{"formula": "aluminum nitride (AlN)", "case": "(C_{N} + C_{N}) complex, charge -1, spin 1/2, about Cs symmetry, nucleus: Al with 2 N at 1.89 Å and 2 C at 1.94 to 1.97 Å, 1.97 Å from the atom with the most spin", "xc": "r2SCAN on HSE06 geometries", "aluminum-27 nuclear quadrupole coupling eQV_zz/h [MHz]": -3.98, "Voronoi atomic spin population ρ [electrons]": 0.036}
{"formula": "θ-Al2O3", "sg": "C2/m", "case": "Hf on Al's site next to N on O's site, charge -1, spin 1/2, on the Al site with 6 O at a mean 1.93 Å and the O site with 4 Al at a mean 1.93 Å, about Cs symmetry, nucleus: Al with 6 O at 1.83 to 2.02 Å, 4.44 Å from the atom with the most spin", "xc": "PBEsol on HSE06 geometries", "aluminum-27 nuclear quadrupole coupling eQV_zz/h [MHz]": -4.88, "Voronoi atomic spin population ρ [electrons]": 0.010}